First-principles data

At the HSEsol level, Pt7Ge(SO4)8 (P-1) shows a magnetic moment of 0.00 μB per atom.
At the HSE06 level, NaCu3O2 (Ibam) shows a magnetic moment of 0.00 μB per atom.
At the HSE06 level, low-temperature monoclinic barium bismuthate (P21/c) shows a magnetic moment of 0.00 μB per atom.
According to r2SCANh, HfGe11N16 (Pm) has a magnetic moment of 0.00 μB per atom.
At the r2SCAN+U level, Mn16O3TeF24 (I222) shows a magnetic moment of 0.00 μB per atom.
At the r2SCAN+rVV10 level, Ba3Ir(CN)3 (P63/m) shows a magnetic moment of 0.00 μB per atom.
According to r2SCAN, CsAs3O8 (C2/c) has a magnetic moment of 0.00 μB per atom.
According to r2SCAN, SmPtGe2 (Immm) (remark: 4f moments left out) has a magnetic moment of 0.00 μB per atom.
According to r2SCAN+rVV10, bismuth titanate (I4/mmm) has a magnetic moment of 0.00 μB per atom.
According to HSE06, GdCuS2 (P21/c) (remark: the magnetic order is undecided) has a magnetic moment of 0.00 μB per atom.
At the r2SCAN level, Ti3PdO (I4/mcm) (remark: the magnetic order is undecided) shows a magnetic moment of 0.26 μB per atom.
At the r2SCAN level, PuHgBi2 (P4/nmm) shows a magnetic moment of 0.00 μB per atom.
According to r2SCAN+rVV10, Ga2Si2O7 (C2/c) has a magnetic moment of 0.00 μB per atom.
At the r2SCAN+rVV10 level, ZnNb12Se16 (P-1) shows a magnetic moment of 0.00 μB per atom.
At the r2SCAN+rVV10 level, Ho4SiTe3 (Cmmm) (remark: 4f moments left out) shows a magnetic moment of 0.00 μB per atom.
According to r2SCAN, LaIn3 (Pm-3m) has a magnetic moment of 0.00 μB per atom.
At the r2SCAN+rVV10 level, PbSb2O6-type SrSb2O6 (P-31m) shows a magnetic moment of 0.00 μB per atom.
According to r2SCAN+rVV10, DyAgTe2 (P-421m) (remark: 4f moments left out) has a magnetic moment of 0.00 μB per atom.
At the r2SCAN level, YGeO (P21/m) shows a magnetic moment of 0.00 μB per atom.
At the r2SCAN level, ordered Zr0.375Ti0.625N (R-3m) shows a magnetic moment of 0.00 μB per atom.
According to r2SCAN, Mg2IrGa (P63/mmc) has a magnetic moment of 0.00 μB per atom.
At the HSE06 level, MgVO3 (Cmcm) (remark: the magnetic order is undecided) shows a magnetic moment of 0.00 μB per atom.
According to r2SCAN, MnIn8V7O32 (Fmm2) (remark: the magnetic order is undecided) has a magnetic moment of 0.04 μB per atom.
At the r2SCAN level, Zr2NiCu (P21/m) shows a magnetic moment of 0.00 μB per atom.